Computed values

α-cristobalite SiO<sub>2</sub>(101) with a single-silanol surface concentration of 4.9 × 10¹⁴ cm⁻², reaction La-O-H* + Sn(NMe2)4 → La-O-Sn(NMe2)3* + HNMe2 (next cycle's ligand exchange; following O-H* + LaCp3 → O-La(C5H5)2* + CpH and then O-La(C5H5)2* + H2O → O-La(C5H5)(OH)* + CpH and then O-La(C5H5)(OH)* + H2O → O-La(OH)2* + CpH; the grafted La is bonded to two O and two OH of the surface), lateral cell size 1.63 nm² by transition-state theory on rev-vdW-DF2//r²SCAN+rVV10 (remark: r2SCAN+rVV10 missed its lab check on barriers; the products lie above the transition state; the reference surface relaxed to a lower form; the starting fragment isn't quite the equation's) -> log10 of the rate constant of crossing the barrier in s⁻¹ (from the adsorbed state, 100 °C) 11.4, log10 of the rate constant of crossing the barrier in s⁻¹ (from the adsorbed state, 200 °C) 11.4, log10 of the rate constant of crossing the barrier in s⁻¹ (from the adsorbed state, 300 °C) 11.5, log10 of the rate constant of crossing the barrier in s⁻¹ (from the adsorbed state, 400 °C) 11.5